Computed values

LuIn3O6 in R3
functional: PBE0
computed band gap Eg: 4.0 eV

monoclinic ZnPb2SSe2 in Cm, #8
functional: HSE06@PBE
computed band gap Eg: 1.7 eV